Calculated properties

## orthorhombic nickel diselenide [Pbca], on the lattice of PdSe2
PBEsol+DMFT results
maximum long-time d-shell magnetic moment in the paramagnetic phase: 0.372 Bohr magnetons
highest instantaneous on-site magnetic moment of the d electrons: 1.110 Bohr magnetons
quasiparticle mass renormalisation: 1.677

## tetragonal Ni2CaSb2 [I4/mmm]
PBEsol+DMFT results
maximum long-time d-shell magnetic moment in the paramagnetic phase: 0.047 Bohr magnetons
highest instantaneous on-site magnetic moment of the d electrons: 0.914 Bohr magnetons
quasiparticle mass renormalisation: 1.217